Calculated properties

Task: estimate the r2SCAN+rVV10//rev-vdW-DF2 result for chd adsorbed on Rh(111) precovered with 9.9 F per nm² (1.01 nm² cell, chd: 1,3-cyclohexadiene) (remark: the same calculation in rev-vdW-DF2 missed its lab check on clean surfaces; the slab's lower magnetic state isn't used).
Answer: adsorption energy (negative if bound) -2.89 eV and change in adsorption energy from the clean surface (positive if weaker) -0.07 eV

Q: What does optB88-vdW//rev-vdW-DF2 give for the reaction NiCp2(g) + HCHO(g) → Ni(s) + 2 CpH(g) + CO(g) (remark: this method missed its lab check, putting depositions too far uphill)?
A: The electronic reaction energy is -0.55 eV, the reaction free energy with each gas at 1 bar (200 °C) is -1.30 eV, the reaction free energy with each gas at 1 bar (300 °C) is -1.45 eV and the reaction free energy with each gas at 1 bar (400 °C) is -1.59 eV.

Task: estimate the G0W0@ωB97X-D3(BJ)//ωB97X-D3(BJ) result for gaseous ZnCl2 (name: zinc dichloride) (remark: not checked against measurements).
Answer: binding energy of occupied level 8 (counted from the highest, with levels of like energy grouped) 25.4 eV

Task: estimate the HSE result for a gallium dopant on an aluminum site paired with a carbon dopant on an oxygen site in alpha-Al2O3 (charge -1, spin 1/2, about C1 symmetry, nucleus: O with 3 Al at 1.85 to 1.93 Å and 1 Ga at 1.94 Å, 3.01 Å from the atom with the most spin).
Answer: net p spin on the atom (in its PAW sphere) 0.011 electrons